crystal  system  functional  remark  initial-state O 1s binding-energy shift (relative to its element's mean in the defect-free film) [eV]  initial-state O 1s binding-energy shift (relative to the same atom without the defect) [eV]
amorphous indium-zinc oxide (1:2 In:Zn)  O atom (bonded to 1 In and 3 Zn; 2.93 Å from the defect) (the lower in shift of 2 such) at an O vacancy holding one H (charge -1; as H on metal; the missing O was bonded to 1 In and 3 Zn; nearest metals In at 1.9 Å, Zn at 1.9 Å, Zn at 2.3 Å, Zn at 2.4 Å and Zn at 3.6 Å)  DFT-r2SCAN  not checked against measurements; a learned potential made the glass; it may ionize in a larger cell; metals trap two of the electrons, and in HSE06 such forms are almost never as stable as charge +1; without the cell's charged background, about 0.2 eV higher per unit of positive charge; with the core hole its sign may differ  0.14  0.12
low-density amorphous InGaZnO<sub>4</sub> (4.75 g/cm³)  O atom (bonded to 1 In, 2 Ga and 1 Zn; to 1 In, 1 Ga and 1 Zn without the defect; 2.94 Å from the defect) at interstitial H (charge -1; as H on metal; nearest metals In at 1.7 Å, Zn at 3.2 Å, Ga at 3.4 Å, Ga at 3.7 Å and Zn at 3.8 Å)  DFT-r2SCAN  not checked against measurements; a learned potential made the glass; usually not the lowest form at this charge; without the cell's charged background, about 0.2 eV higher per unit of positive charge; with the core hole its sign may differ  -0.37  -0.28
amorphous phase of In-Ga-Zn-O with 4:2:3 cation stoichiometry  O atom (bonded to 2 In and 2 Zn; 3.98 Å from the defect) at an O vacancy (charge +2; the missing O was bonded to 2 In, 1 Ga and 1 Zn; nearest metals Zn at 2.0 Å, In at 2.2 Å, Ga at 2.3 Å, In at 2.6 Å and Zn at 3.1 Å)  DFT-r2SCAN  not checked against measurements; a learned potential made the glass; without the cell's charged background, about 0.2 eV higher per unit of positive charge; with the core hole its sign may differ  -0.08  -0.23
amorphous In-Zn oxide (In:Zn = 1:3)  O atom (bonded to 3 In and 1 Zn; 2.95 Å from the defect) at an O vacancy holding two H (charge +2; as one H on metal and a hydroxyl; the missing O was bonded to 3 In and 1 Zn; nearest metals Zn at 2.1 Å, In at 2.1 Å, In at 2.2 Å, In at 2.7 Å and Zn at 2.8 Å)  DFT-r2SCAN  not checked against measurements; a learned potential made the glass; without the cell's charged background, about 0.2 eV higher per unit of positive charge; with the core hole its sign may differ  0.14  0.17
amorphous In-Ga-Zn oxide (In:Ga:Zn = 2:1:2)  O atom (bonded to 2 In and 2 Zn; to 2 In and 1 Zn without the defect; 3.61 Å from the defect) at interstitial H (charge -1; as H on metal; nearest metals Zn at 1.8 Å, In at 1.9 Å, Zn at 2.4 Å, In at 3.3 Å and Zn at 3.4 Å)  DFT-r2SCAN  not checked against measurements; a learned potential made the glass; usually not the lowest form at this charge; without the cell's charged background, about 0.2 eV higher per unit of positive charge; with the core hole its sign may differ  -0.07  -0.08
amorphous phase of In-Ga-Zn-O with 3:1:2 cation stoichiometry  O atom (neighbours In at 2.08 Å (which has 5 O), In at 2.11 Å (4 O), In at 2.15 Å (5 O); 2.4 Å from the defect) at an O vacancy (charge 0; the missing O was bonded to 4 In; nearest metals In at 1.7 Å, In at 2.1 Å, In at 2.2 Å, In at 2.4 Å and Ga at 3.4 Å)  DFT-r2SCAN  not checked against measurements; a learned potential made the glass; includes a lasting rearrangement of the glass; with the core hole its sign may differ  -0.12  -0.73
glassy Ga<sub>2</sub>O<sub>3</sub>  O atom (bonded to 4 Ga; 2.47 Å from the defect) at interstitial H (charge -1; as H on metal; nearest metals Ga at 1.6 Å, Ga at 2.8 Å, Ga at 2.9 Å, Ga at 3.0 Å and Ga at 3.2 Å)  DFT-r2SCAN  not checked against measurements; a learned potential made the glass; usually not the lowest form at this charge; without the cell's charged background, about 0.2 eV higher per unit of positive charge; with the core hole its sign may differ  0.17  -0.63
amorphous In-Ga-Zn oxide (In:Ga:Zn = 10:1:1)  O atom (bonded to 4 In; 2.98 Å from the defect) at an O vacancy (charge +2; the missing O was bonded to 3 In and 1 Zn; nearest metals Zn at 2.1 Å, In at 2.2 Å, In at 2.3 Å, In at 2.3 Å and Ga at 3.4 Å)  DFT-r2SCAN  not checked against measurements; a learned potential made the glass; without the cell's charged background, about 0.2 eV higher per unit of positive charge; with the core hole its sign may differ  0.17  0.03
amorphous indium-gallium oxide (3:1 In:Ga)  O atom (bonded to 3 In and 1 Ga; 3.76 Å from the defect) at an O vacancy (charge +2; the missing O was bonded to 3 In; nearest metals In at 2.2 Å, In at 2.3 Å, In at 2.3 Å, In at 3.6 Å and In at 3.6 Å)  DFT-r2SCAN  not checked against measurements; a learned potential made the glass; without the cell's charged background, about 0.2 eV higher per unit of positive charge; with the core hole its sign may differ  0.14  0.00
amorphous phase of In-Ga-Zn-O with 1:1:2 cation stoichiometry  O atom (bonded to 1 In and 3 Zn; 3.07 Å from the defect) at interstitial H (charge -1; as a hydroxyl; nearest metals Zn at 2.3 Å, Zn at 2.4 Å, In at 2.5 Å, Ga at 2.6 Å and Ga at 2.8 Å)  DFT-r2SCAN  not checked against measurements; a learned potential made the glass; it may ionize in a larger cell; metals trap two of the electrons, and in HSE06 such forms are almost never as stable as charge +1; without the cell's charged background, about 0.2 eV higher per unit of positive charge; with the core hole its sign may differ  -0.36  0.08
amorphous gallium-zinc oxide (5:1 Ga:Zn)  O atom (bonded to 2 Ga and 2 Zn; 2.66 Å from the defect) at an O vacancy holding two H (charge 0; as two H on metals; the missing O was bonded to 2 Ga and 2 Zn; nearest metals Zn at 1.8 Å, Ga at 2.0 Å, Ga at 2.1 Å, Zn at 2.3 Å and Ga at 3.3 Å)  DFT-r2SCAN  not checked against measurements; a learned potential made the glass; with the core hole its sign may differ  -0.55  -0.02
amorphous phase of In-Ga-Zn-O with 4:1:1 cation stoichiometry  O atom (bonded to 2 In and 2 Zn; 3.45 Å from the defect) at interstitial H (charge +1; as a hydroxyl; nearest metals In at 2.6 Å, Zn at 2.6 Å, In at 2.7 Å, In at 2.8 Å and Ga at 3.2 Å)  DFT-r2SCAN  not checked against measurements; a learned potential made the glass; without the cell's charged background, about 0.2 eV higher per unit of positive charge; with the core hole its sign may differ  -0.13  0.05